Simulation summary

| compound | symmetry | theory | volume [A^3/atom] |
|---|---|---|---|
| ordered SnTe$_{0.75}$S$_{0.25}$ | R3m | r²SCAN+rVV10 | 31.4 |